Calculated properties

compound  symmetry  system  method  remark  result
monoclinic ordered Na0.5Li1.5RhO3  C2/m  (001) surface plane, alternative termination  r²SCAN  -  surface energy γ 1.35 J/m²
triclinic GdAgHg4Cd6Te6Se6  P1  -  r2SCAN+rVV10  the magnetic order is undecided  total magnetic moment per atom 0.29 Bohr magnetons per atom
monoclinic Y2WO6  -  -  HSE06  -  calculated electronic band gap 4.86 eV
cubic NiAu3Al8  Pm-3m  -  r²SCAN  -  total magnetic moment per atom 0.00 Bohr magnetons per atom
SrZnSbF  P4/nmm  -  HSE06  -  calculated electronic band gap 0.56 eV
cubic Y2MgAl  Fm-3m  -  r²SCAN  -  ΔH_f -0.32 eV per atom
orthorhombic ThTeSe  Pnma  -  HSE06  -  calculated minimum direct band gap 0.59 eV; calculated band gap in the presence of spin-orbit coupling 0.29 eV
KBa6SrBi3Te3  R3  (10-10) surface  r2SCAN+rVV10  perhaps lowered by a distortion  surface energy γ 0.60 J/m²
RuOF2  Cc  -  HSE06  -  calculated electronic band gap 1.73 eV
orthorhombic Fe2Ga5Si  Pnnm  -  r²SCAN  -  volume per atom 15.3 Å³ per atom
Ba5Ir4As4Br2F4  I4/mmm  -  r2SCAN+rVV10  -  ΔH_f -2.14 eV per atom
cubic Ti2Rh6B  Fm-3m  -  r²SCAN  -  bulk modulus 251 GPa
triclinic SrLa3Mn2Ta2O12  P1  -  r²SCAN  -  ΔH_f -3.16 eV per atom
YCdAsSe  C2/m  (133) surface  r2SCAN+rVV10  -  surface energy γ 0.69 J/m²
tetragonal ordered CuGa0.5Al0.5S2  I-4  -  HSE06  -  calculated minimum direct band gap 2.61 eV; calculated band gap in the presence of spin-orbit coupling 2.61 eV
orthorhombic PbGaF7  Imma  -  r²SCAN  -  volume per atom 15.8 Å³ per atom
hexagonal Ba8Au9Bi9  P63mc  -  r²SCAN  -  bulk modulus 40 GPa
trigonal RbB5C7N4  P3m1  -  r²SCAN  -  ΔH_f -0.68 eV per atom
orthorhombic FeCo2Sn3  Cmmm  -  PBEsol  -  shear modulus G 62 GPa; Young's modulus 162 GPa
Ca2Sn3GeP4  R-3m  -  HSE06  -  calculated electronic band gap 0.14 eV
monoclinic RbB4CN3  C2/c  -  r²SCAN  -  ΔH_f -1.01 eV per atom
cubic Ba3Sc2W2O12  Pn-3m  (310) surface plane  r²SCAN  -  surface energy γ 1.15 J/m²
FeCo6Ge3  P21/m  (001) surface  r²SCAN  -  work function 4.59 eV
cubic YB3C3  Pm-3n  -  HSE06  -  calculated electronic band gap 1.03 eV